First-principles data

| Formula | Symmetry | System | Functional | Remark | Result |
|---|---|---|---|---|---|
| β-Ga₂O₃ | - | Li_Ga–Hᵢ complex, Ga site surrounded by 4 O atoms averaging 1.84 Å away, m_tot(q = +1) = 2 μB, m_tot(q = 0) = 1 μB | HSE06 + one-dimensional multiphonon theory | the carrier changes its orbital on the way; the host also self-traps holes; such values missed their lab check badly, and real capture can be far faster | direct multiphonon capture cross-section at 300 K (hole capture at charge 0) 3.8e-15 cm²; direct multiphonon capture cross-section at 150 K (hole capture at charge 0) 6e-15 cm²; direct multiphonon capture cross-section at 450 K (hole capture at charge 0) 2.7e-15 cm²; direct multiphonon capture coefficient at 300 K (hole capture at charge 0) 2.3e-08 cm³/s; activation energy of the capture cross-section near 300 K (hole capture at charge 0) -0.02 eV |
| monoclinic HfO₂ | P2₁/c | Ba_Hf–Ta_Hf complex, overall spin moment 1 μB when the defect charge is -2, 2 μB when it is -3 | HSE06 + one-dimensional multiphonon theory | the spin is unsure; the pair isn't bound at some charges; such values missed their lab check badly, and real capture can be far faster | direct multiphonon capture cross-section at 300 K (electron capture at charge -2) 2.5e-21 cm²; direct multiphonon capture cross-section at 150 K (electron capture at charge -2) 1.3e-23 cm²; direct multiphonon capture cross-section at 450 K (electron capture at charge -2) 3.2e-20 cm²; direct multiphonon capture coefficient at 300 K (electron capture at charge -2) 2.3e-14 cm³/s; activation energy of the capture cross-section near 300 K (electron capture at charge -2) 0.18 eV |
| BN | F-43m | B on N's site, net spin 1 μB at charge -1 and 0 μB at charge -2 | HSE06 + one-dimensional multiphonon theory | the carrier changes its orbital on the way; such values missed their lab check badly, and real capture can be far faster | direct multiphonon capture cross-section at 300 K (electron capture at charge -1) 1.8e-21 cm²; direct multiphonon capture cross-section at 150 K (electron capture at charge -1) 2.6e-22 cm²; direct multiphonon capture cross-section at 450 K (electron capture at charge -1) 4.9e-21 cm²; direct multiphonon capture coefficient at 300 K (electron capture at charge -1) 3.2e-14 cm³/s; activation energy of the capture cross-section near 300 K (electron capture at charge -1) 0.07 eV |
| rutile TiO₂ | P4₂/mnm | Tc_Ti, overall spin moment 1 μB when the defect charge is +2, 2 μB when it is +1 | r²SCAN + one-dimensional multiphonon theory with HSE06 coupling | depends on the cell's size; from an extrapolated curve; other routes probably dominate; such values missed their lab check badly, and real capture can be far faster | direct multiphonon capture cross-section at 300 K (electron capture at charge +2) 2.3e-20 cm² |
| monoclinic ZrO2 | P21/c | Tc on Zr's site, net spin 2 μB at charge +1 and 3 μB at charge 0 | HISS + one-dimensional multiphonon theory with HSE06 coupling | from an extrapolated curve; other routes probably dominate; such values missed their lab check badly, and real capture can be far faster | direct multiphonon capture cross-section at 300 K (electron capture at charge +1) 4.8e-23 cm² |
| diamond cubic Si | Fd-3m | As on Si's site next to Sb on Si's site, net spin 1 μB at charge +1 and 0 μB at charge 0 | HISS + one-dimensional multiphonon theory with HSE06 coupling | it has rearranged away from the named sites; the pair isn't bound at some charges; one vibration describes it poorly; from an extrapolated curve; near or past the s-wave limit, so it only shows fast capture; such values missed their lab check badly, and real capture can be far faster | direct multiphonon capture cross-section at 300 K (electron capture at charge +1) 3.7e-12 cm² |
| InGaZnO4 | P2/m | Si on Ga's site next to a vacancy of Ga, with its cations ordered, net spin 1 μB at charge -1 and 0 μB at charge -2, in a metastable form at charge -1 | HSE06 + one-dimensional multiphonon theory | one charge is never the lowest (negative U); such values missed their lab check badly, and real capture can be far faster | direct multiphonon capture cross-section at 300 K (electron capture at charge -1) 5.6e-18 cm²; direct multiphonon capture cross-section at 150 K (electron capture at charge -1) 1.3e-18 cm²; direct multiphonon capture cross-section at 450 K (electron capture at charge -1) 1.1e-17 cm²; direct multiphonon capture coefficient at 300 K (electron capture at charge -1) 1.3e-10 cm³/s; activation energy of the capture cross-section near 300 K (electron capture at charge -1) 0.05 eV |
| α-Al2O3 | R-3c | Te on O's site, net spin 1 μB at charge +3 and 0 μB at charge +2, in a metastable form at charge +3 | HSE06 + one-dimensional multiphonon theory | one charge is never the lowest (negative U); the repulsion is overstated; depends on where the coupling is taken; such values missed their lab check badly, and real capture can be far faster | direct multiphonon capture cross-section at 300 K (hole capture at charge +2) 6.2e-22 cm²; direct multiphonon capture cross-section at 150 K (hole capture at charge +2) 1e-23 cm²; direct multiphonon capture cross-section at 450 K (hole capture at charge +2) 5.7e-21 cm²; direct multiphonon capture coefficient at 300 K (hole capture at charge +2) 5e-15 cm³/s; activation energy of the capture cross-section near 300 K (hole capture at charge +2) 0.15 eV |
| ordered Hf₀.₅Zr₀.₅O₂ | Pc | V_Hf, overall spin moment 1 μB when the defect charge is -3, 0 μB when it is -4 | HISS + one-dimensional multiphonon theory with HSE06 coupling | one charge is never the lowest (negative U); the host also self-traps holes; from an extrapolated curve; near or past the s-wave limit, so it only shows fast capture; such values missed their lab check badly, and real capture can be far faster | direct multiphonon capture cross-section at 300 K (hole capture at charge -4) 1.5e-14 cm² |
| diamond-cubic Ge | Fd3̄m | Al_Ge–In_Ge complex, overall spin moment 1 μB when the defect charge is -1, 0 μB when it is -2 | HISS + one-dimensional multiphonon theory with HSE06 coupling | the pair isn't bound at some charges; such values missed their lab check badly, and real capture can be far faster | direct multiphonon capture cross-section at 300 K (electron capture at charge -1) 6.4e-18 cm² |
| 4H-SiC | P63mc | vacancy of Si next to interstitial F, on the hexagonal site of Si, net spin 0 μB at charge +1 and 1 μB at charge 0 | HSE06 + one-dimensional multiphonon theory | the same atoms are lower as another defect; the spin is unsure; the carrier changes its orbital on the way; from an extrapolated curve; such values missed their lab check badly, and real capture can be far faster | direct multiphonon capture cross-section at 300 K (hole capture at charge 0) 1.8e-14 cm²; direct multiphonon capture cross-section at 150 K (hole capture at charge 0) 2.8e-14 cm²; direct multiphonon capture cross-section at 450 K (hole capture at charge 0) 1.3e-14 cm²; direct multiphonon capture coefficient at 300 K (hole capture at charge 0) 1.6e-07 cm³/s; activation energy of the capture cross-section near 300 K (hole capture at charge 0) -0.02 eV |
| wurtzite AlN | - | Pt_Al, overall spin moment 2 μB when the defect charge is +1, 3 μB when it is 0 | r²SCAN + one-dimensional multiphonon theory with HSE06 coupling | depends on where the coupling is taken; such values missed their lab check badly, and real capture can be far faster | direct multiphonon capture cross-section at 300 K (hole capture at charge 0) 4e-15 cm² |
| wurtzite ZnO | P6₃mc | Ag_Zn–V_Zn complex, overall spin moment 1 μB when the defect charge is -2, 0 μB when it is -3 | HISS + one-dimensional multiphonon theory with HSE06 coupling | the pair isn't bound at some charges; an unsure charge correction; such values missed their lab check badly, and real capture can be far faster | direct multiphonon capture cross-section at 300 K (electron capture at charge -2) 6.2e-18 cm² |
| tetragonal SrTiO₃ | I4/mcm | Ni_Ti, overall spin moment 1 μB when the defect charge is -1, 2 μB when it is -2 | r²SCAN + one-dimensional multiphonon theory with HSE06 coupling | one charge is never the lowest (negative U); depends on the cell's size; may include a distortion of the host itself; depends on where the coupling is taken; such values missed their lab check badly, and real capture can be far faster | direct multiphonon capture cross-section at 300 K (electron capture at charge -1) 3.4e-16 cm² |
| zinc-blende InP | F-43m | In on P's site, net spin 3 μB at charge +1 and 2 μB at charge 0 | HISS + one-dimensional multiphonon theory with HSE06 coupling | such values missed their lab check badly, and real capture can be far faster | direct multiphonon capture cross-section at 300 K (hole capture at charge 0) 4.4e-19 cm² |
| zinc-blende GaP | F4̄3m | Zr_Ga, overall spin moment 1 μB when the defect charge is 0, 2 μB when it is -1 | DD-r²SCAN + one-dimensional multiphonon theory with HSE06 coupling | other routes probably dominate; such values missed their lab check badly, and real capture can be far faster | direct multiphonon capture cross-section at 300 K (electron capture at charge 0) 1.2e-18 cm² |
| sinoite (Si₂N₂O) | - | B_Si, overall spin moment 2 μB when the defect charge is +1, 1 μB when it is 0 | HSE06 + one-dimensional multiphonon theory | the carrier changes its orbital on the way; such values missed their lab check badly, and real capture can be far faster | direct multiphonon capture cross-section at 300 K (hole capture at charge 0) 2.8e-16 cm²; direct multiphonon capture cross-section at 150 K (hole capture at charge 0) 3.1e-16 cm²; direct multiphonon capture cross-section at 450 K (hole capture at charge 0) 3.4e-16 cm²; direct multiphonon capture coefficient at 300 K (hole capture at charge 0) 2.2e-09 cm³/s; activation energy of the capture cross-section near 300 K (hole capture at charge 0) 0.01 eV |
| zinc-blende CdTe | F-43m | Nb on Cd's site, net spin 1 μB at charge +2 and 2 μB at charge +1 | HISS + one-dimensional multiphonon theory with HSE06 coupling | other routes probably dominate; depends on where the coupling is taken; such values missed their lab check badly, and real capture can be far faster | direct multiphonon capture cross-section at 300 K (hole capture at charge +1) 1.1e-23 cm² |
| bixbyite In2O3 | Ia-3 | Br on O's site, net spin 1 μB at charge +2 and 0 μB at charge +1 | HISS + one-dimensional multiphonon theory with HSE06 coupling | other routes probably dominate; such values missed their lab check badly, and real capture can be far faster | direct multiphonon capture cross-section at 300 K (electron capture at charge +2) 2.7e-18 cm² |
| α-quartz SiO2 | P3221 | Mg on Si's site next to a vacancy of O, net spin 0 μB at charge 0 and 1 μB at charge -1, in a metastable form at charge -1 | HISS + one-dimensional multiphonon theory with HSE06 coupling | one vibration describes it poorly; from an extrapolated curve; such values missed their lab check badly, and real capture can be far faster | direct multiphonon capture cross-section at 300 K (electron capture at charge 0) 2.4e-18 cm² |
| cubic diamond (C) | - | As_C–V_C complex, overall spin moment 1 μB when the defect charge is 0, 0 μB when it is -1 | r²SCAN + one-dimensional multiphonon theory with HSE06 coupling | from an extrapolated curve; other routes probably dominate; such values missed their lab check badly, and real capture can be far faster | direct multiphonon capture cross-section at 300 K (hole capture at charge -1) 2.9e-22 cm² |
| zinc-blende ZnSe | - | P_Se, overall spin moment 0 μB when the defect charge is +1, 1 μB when it is 0 | DD-r²SCAN + one-dimensional multiphonon theory with HSE06 coupling | one vibration describes it poorly; from an extrapolated curve; such values missed their lab check badly, and real capture can be far faster | direct multiphonon capture cross-section at 300 K (hole capture at charge 0) 2.9e-18 cm² |
| wurtzite GaN | - | Ca_Ga–V_Ga complex, overall spin moment 2 μB when the defect charge is -2, 1 μB when it is -3 | HISS + one-dimensional multiphonon theory with HSE06 coupling | one charge is never the lowest (negative U); the pair isn't bound at some charges; from an extrapolated curve; other routes probably dominate; such values missed their lab check badly, and real capture can be far faster | direct multiphonon capture cross-section at 300 K (hole capture at charge -3) 3.7e-23 cm² |
| zinc-blende ZnS | F4̄3m | N_S, overall spin moment 1 μB when the defect charge is 0, 0 μB when it is -1 | HISS + one-dimensional multiphonon theory with HSE06 coupling | one vibration describes it poorly; other routes probably dominate; such values missed their lab check badly, and real capture can be far faster | direct multiphonon capture cross-section at 300 K (electron capture at charge 0) 1.3e-24 cm² |